Task: estimate the r2SCAN+rVV10 result for the removal of one surface atom as WO2F2(g) on W(110), with half a layer of O in threefold hollows (2×1), after adsorbing 14.2 F per nm² (1.13 nm² cell) (remark: not checked against measurements; a rebuilt layer, which a real surface needn't reach; an upper bound).
Answer: removal energy of the most easily removed site found, with surface species providing any ligands 2.01 eV

Q: What does DFT-r2SCAN give for a Zn atom (bonded to 4 O; 2.71 Å from the defect) at interstitial H (charge -1; as H on metal; nearest metals Zn at 1.7 Å, Zn at 1.8 Å, Zn at 2.2 Å, Zn at 2.7 Å and Zn at 2.7 Å) in amorphous In-Zn-O with In:Zn = 1:5 (remark: such values missed their lab check; a learned potential made the glass; usually not the lowest form at this charge)?
A: The nuclear quadrupole coupling constant C_Q of ⁶⁷Zn is 21.2 MHz and the ηQ is 0.79.

Q: What does r2SCAN+rVV10 give for the band of the scissor of SiH2 bonded to Cl and Ge (one mode per cell) at the reacting site after the step SiH2Cl2(g) → SiH2Cl* + Cl* (at neighbouring atoms of two dimers in one row (bare Ge and bare Ge)) on otherwise H-terminated Si(001)-2×1 (2.4 nm² surface cell) (remark: not checked against measurements; the product may have lower forms)?
A: The infrared band strength per cell for out-of-plane polarisation is 8.4 km/mol.

Q: What does r2SCAN+rVV10 give for the band of the Hf-F stretch of F bonded to Hf and W (mixed with the symmetric Hf-O stretch of OH bonded to two Hf; the higher in wavenumber of 2 such; 2 modes per cell) at the reacting site after the step O-H* + WF6 → O-WF5* + HF on (-111) facet of monoclinic HfO2 hydroxylated to 2.3 terminal and 2.3 bridging OH sites per nm² (1.3 nm² surface cell) (remark: not checked against measurements; other bonds also changed, which the equation doesn't show; the product may have lower forms; less sure, as it couples to atoms that were held)?
A: The infrared band strength per cell for out-of-plane polarisation is 60 km/mol.

Task: estimate the DFT-r2SCAN result for the In–Si complex (In(Ge)–Si(Ge)) in diamond-cubic Ge (at the measured lattice, charge -1, atom: Si with 3 Ge at 2.39 Å and 1 In at 2.52 Å, part of the defect).
Answer: ground-state q_Bader(Si) 0.24 e

Q: What does RPBE on r2SCAN geometries give for vacancy-mediated Sc diffusion in Nb4N3 [I4/mmm] (substitutional on the Nb site, paired with a Nb vacancy, chemical potentials limited by the elemental phases or spontaneous vacancy formation, competing compounds neglected) (remark: the same calculation in r2SCAN missed its lab check; diffusion in real samples may be far faster)?
A: The activation energy of diffusion with equilibrium vacancies, Nb-rich is 4.72 eV and the activation energy of diffusion with equilibrium vacancies, N-rich is 3.35 eV.

Q: What does ωB97M-V//ωB97X-D3(BJ) give for the encounter complex of RuCl2(CO)2 and N2H4 en route to the oxidative-addition product Ru(NH2)2Cl2(CO)2 in the gas phase (multiplicity = 1) (remark: not checked against measurements)?
A: The relative enthalpy ΔH at 298 K (isolated reactants taken as zero) is -172.3 kJ/mol.

Q: What does DFT-r2SCAN give for W grain-boundary diffusion in fcc Ir along the Σ5 (210)[001] symmetric tilt boundary (remark: this method missed its lab check)?
A: The solute segregation energy from the preferred site in bulk iridium (negative for binding) is -0.11 eV.

Q: What does DFT-r2SCAN give for an O atom (bonded to 1 In and 2 Ga; 3.08 Å from the defect) at an O vacancy holding two H (charge +2; as one H on metal and a hydroxyl; the missing O was bonded to 1 In, 1 Ga and 1 Zn; nearest metals Zn at 1.9 Å, Ga at 1.9 Å, In at 2.3 Å, Ga at 3.3 Å and In at 3.7 Å) in amorphous In-Ga-Zn oxide (In:Ga:Zn = 3:2:1) (remark: not checked against measurements; a learned potential made the glass; without the cell's charged background, about 0.2 eV higher per unit of positive charge; with the core hole its sign may differ)?
A: The initial-state ΔBE(O 1s) vs. the O mean in the defect-free film is 0.53 eV and the initial-state O 1s core-level shift (CLS) from the same atom's binding energy in the pristine structure is 0.01 eV.

Q: What does optB88-vdW//rev-vdW-DF2 give for the reaction Ru(Me-amd)2(CO)2* → Ru(Me-amd)2(CO)* + CO* on Al-terminated RuAl(100) precovered with 4.3 C2H5 per nm² (1.61 nm² cell, Me-amd: N,N'-dimethylacetamidinate) (remark: the same calculation in rev-vdW-DF2 missed its lab check on clean surfaces' barriers; it binds differently on the clean surface)?
A: The transition-state energy relative to that on the clean surface, both referenced to the gas phase is 2.23 eV.

Task: estimate the HSE06 on r2SCAN geometries result for Sc on Si's site at the C core of the 90° Shockley partial in SiC [F-43m] (Burgers vector 1/6⟨112⟩, line along ⟨110⟩, glide plane (111), core structure: glide set, with the double-period reconstruction, one defect per 12.3 Å of line) (remark: the same calculation in r2SCAN missed its lab check in Si).
Answer: defect–dislocation binding energy at midgap EF, q = 0 at the core and q = -1 in the bulk, positive for attraction 1.57 eV, defect–dislocation binding energy for q = 0, positive for attraction 2.12 eV and defect–dislocation binding energy for q = -1, positive for attraction 1.46 eV

Q: What does optB88-vdW on rev-vdW-DF2 geometries give for an ordered monolayer of the carboxylic acid C7H5F9O2 (R-COOH → RCOO* + ½ H2, R = 1H,1H,2H,2H-perfluorohexyl) on bare NiAl(110) (3.46 molecules per nm², 2 per cell) (remark: this kind of calculation missed its lab check; such changes were mostly too negative; noisy by about 0.05 eV)?
A: The work function shift relative to the uncoated surface is -0.15 eV.

Task: estimate the r2SCAN-D4/SMD//B3LYP-D4 result for HF attack on an In(OH)2(H2O)-NH2 cluster representing InN with In–N bond rupture in aqueous medium (1 M etchant, 3 more waters treated explicitly, bond from the metal to the incoming group forms first) (remark: this method missed its lab check; includes the metal's uptake of water; the metal may hold too few waters).
Answer: product-complex free energy at 25 °C, referenced to the free reactants -23.8 kJ/mol

Task: estimate the HSE06 on r2SCAN geometries result for a Ga atom (bonded to 4 O; 2.45 Å from the defect) at interstitial H (charge +1; as a hydroxyl; nearest metals Ga at 2.5 Å, In at 2.5 Å, In at 2.6 Å, In at 2.6 Å and In at 3.1 Å) in amorphous In-Ga-O with In:Ga = 3:1 (remark: such values missed their lab check; a learned potential made the glass).
Answer: ⁷¹Ga NMR quadrupolar coupling parameter C_Q 22.8 MHz

Q: What does harmonic transition-state theory on RPBE//rev-vdW-DF2 give for the reaction Rh(hfac)(CO)2* → Rh(CF3C(O)CC(CF3)O)(CO)2* + H* on Rh(111) precovered with 2.5 CH3 per nm² (1.57 nm² cell, hfac: hexafluoroacetylacetonate) (remark: the search may have missed a lower arrangement of the layer; may be too fast, as any rise to the separated fragments isn't counted)?
A: The log10(kf/s⁻¹) at 200 °C is 3.5, the log10(kf/s⁻¹) at 300 °C is 5.3, the log10(kf/s⁻¹) at 400 °C is 6.5 and the log₁₀ of the reaction probability per gas-surface collision at 300 °C, without blocking by the layer is -10.6.

Q: What does DFT-HSE06 give for S on N's site next to Zr on Al's site in wurtzite AlN [P63mc] (in its lowest form at each charge) (remark: not checked against measurements)?
A: The ε(+1/0) − Ev is 4.35 eV, the pressure coefficient of the (+1/0) transition level relative to the valence band maximum is 5 meV/GPa and the ∂(E_CBM − ε(+1/0))/∂P is 39 meV/GPa.